Within PBE, Sr₂ZrNbO₆ (space group P4/mmm) is found to have an atomic volume of 14.0 A^3/atom.
MnCo₃PbGa₃ (space group R3) (-2% biaxial strain in the (0001) plane) was studied in PBEsol, where its atomic volume equals 13.6 A^3/atom.
Within r²SCAN, Ti2NbTa2C5 (space group Imm2) is found to have an atomic volume of 10.8 A^3/atom.
MgCd₂S₃ (space group P6₃mc) (at 4.5 GPa) was studied in SevenNet-l3i5 (machine-learned potential), where its atomic volume equals 23.4 A^3/atom.